DFT results

## wurtzite zinc(II) selenide, beryllium substitutional on zinc, substitution level 1/24
HSE06 results
calculated widest band gap in the vicinity of the Fermi level: 2.543 eV
calculated highest occupied to lowest unoccupied eigenvalue gap: 2.543 eV
lab value: undoped ZnSe (wurtzite, P63mc): band gap 2.8 eV